Computed values

compound & space group & method & remark & mixing energy relative to YNbO$_{4}$ and YVO$_{4}$ in the I41/a structure [meV atom⁻¹] \\
\hline
Y$_{2}$NbVO$_{8}$ & #82 & PBEsol & doubtful: the cell and its end members may not have kept one structure & 6.786 \\